Simulation summary

PBEsol gives Na$_{2}$SrSbF (P4/mmm) (remark: doubtful) a static k value of 25.0.
PBEsol gives SrO$_{2}$ (Cmcm) (+1% biaxial strain in the (001) plane) a static k value of 7.1.
PBEsol predicts that ZnS (P63mc) has a static k value of 9.0. Measurements on ZnS (phase not stated) find a static permittivity of 8.7 (polycrystal, static (0 Hz)).
PBEsol predicts that ordered SrCaMgAs$_{1.5}$P$_{0.5}$ (Cm) (remark: doubtful) has a static k value of 17.6.
PBEsol predicts that NaO$_{2}$Cl (C2/c) (+0.5% uniaxial strain along [001]) has a static k value of 4.8.
r2SCAN+D3(BJ) gives Li$_{3}$PTe$_{4}$ (I-42m) a static k value of 8.7.
PBEsol predicts that Be$_{4}$S$_{3}$O (P-43m) has a static k value of 8.5.
r²SCAN predicts that FrLiHgS$_{2}$ (I-4m2) has a static k value of 13.3.
PBEsol predicts that GeO$_{2}$ (Pbca) has a static k value of 13.1. As measured, GeO2 (phase not stated) has a static permittivity of 7.44 (in the basal plane, 298 K, infrared).
r²SCAN gives Ca3MgSe4 (Imm2) a static k value of 9.1.
r²SCAN gives CdS (P4$_{2}$/mnm) (-3.6% uniaxial strain along [110]) a static k value of 8.6. Experiment gives unstrained CdS (wurtzite, zincblende) a static permittivity of 8.9 (300 K).
PBEsol gives anatase (TiO$_{2}$) (+1.5% shear strain between [001] and [100]) (remark: doubtful: the differences between the cells may be largely numerical noise or rounding) a static k value of 50.4. Experiment gives unstrained TiO2 (anatase, I41/amd) a static permittivity of 31 (298 K, at 1 MHz).
PBEsol predicts that ordered BeSiP$_{1.5}$Sb$_{0.5}$ (C2) (remark: doubtful) has a static k value of 12.3.
r2SCAN+D3(BJ)-ATM gives cubic diamond (C) (+3.38% shear strain between [001] and [110]) a static k value of 5.8. Experiment gives unstrained C (diamond, Fd-3m) a static permittivity of 5.7 (dc).
r2SCAN+D3(BJ)-ATM predicts that Y$_{3}$Sc$_{2}$InN$_{6}$ (C2/m) (remark: doubtful) has a static k value of 176.3.
PBEsol predicts that CuInSiS$_{4}$ (I-4) (-0.5% biaxial strain in the (001) plane) has a static k value of 10.0.